Simulation summary

Task: estimate the r2SCAN result for an O atom (bonded to 3 In and 1 Zn; to 2 In and 2 Zn without the defect; 3.78 Å from the defect) at an O vacancy (charge +2; the missing O was bonded to 1 In, 1 Ga and 2 Zn; nearest metals Zn at 1.6 Å, In at 2.3 Å, Zn at 2.3 Å, Ga at 2.7 Å and In at 3.4 Å) in amorphous InGaZnO4 quenched at 270 K/ps (remark: such values missed their lab check; a learned potential made the glass).
Answer: ¹⁷O C_Q 3.16 MHz and EFG asymmetry parameter η 0.87